PET-MAD-S 1.6+D3(BJ) (machine-learned potential) predicts that HfSn₂S₄Se₂ (Cm) has a bulk modulus B of 34 GPa. PET-OMat-S (machine-learned potential) gives TiZr₂CrN₄ (R3m) a bulk modulus B of 230 GPa. PET-MAD-S 1.6 (machine-learned potential) gives ScPd₆Ge₂ (P6̄2m) a bulk modulus B of 138 GPa. PET-MAD-S 1.6 (machine-learned potential) predicts that Y₃RuTl₃Ge₂ (P6̄2m) has a bulk modulus B of 76 GPa.